Task: estimate the PBEsol+D3 result for Li2H6SO3 in Amm2 (remark: doubtful: it includes the strain energy of another functional's geometry).
Answer: LiH3O2–LiH3S2 mixing energy (C2/m endmembers as reference) 4.098 meV/atom

Q: What does PBEsol give for a (010) film of TiPd (about 11 Å thick (on the ordered crystal's own axes), with Pt for the outermost Pd)?
A: The mean nearest-neighbour distance is 2.638 Å, the thickness between the outermost atoms is 9.105 Å and the substituent–host nearest-neighbor distance in the film is 2.577 Å.